Task: estimate the DFT (r2SCAN) result for Cd3 Mg2 Se1 Te4 [#160].
Answer: volume per atom 33.3 Å^3/atom

Q: What does r2SCAN+D3(BJ) give for N2 O2 Pt1 [#166] ((0001) biaxial strain, ε∥ = +4.5%, ε⊥ = 0)?
A: The E_strain is 39.94 meV atom⁻¹ and the mean in-plane stress σ∥ (positive = tensile) is 10.30 GPa.

Q: What does DFT (r2SCAN) give for Hg3SSe2 [P3m1] (-1.6% uniaxial strain along [11-20])?
A: The average strain perpendicular to the loading direction is 0.599 %.

Q: What does GW (G0W0@r2SCAN) give for Al1 B4 N5 [#119]?
A: The calculated band gap Eg is 5.00 eV.

Task: estimate the rVV10 result for 1T-TaSe2 [P-3m1] (+1.6% uniaxial strain along [11-20]).
Answer: lowest zone-center optical phonon frequency (negative if imaginary) 134.5 cm⁻¹

Q: What does DFT (r2SCAN) give for Bi1 F6 K2 Li1 [#148]?
A: The average electronic part of the relative permittivity is 2.313, the static refractive index n(0) averaged over directions is 1.521 and the birefringence (ne − no) is -0.015.

Q: What does DFT (PBEsol) give for PtCd5 [P-62m]?
A: The bulk modulus B is 96 GPa.

Task: estimate the vdW-DF3-opt2 result for Sc2 Zn1 Zr1 [#99].
Answer: volume per atom 20.9 Å^3/atom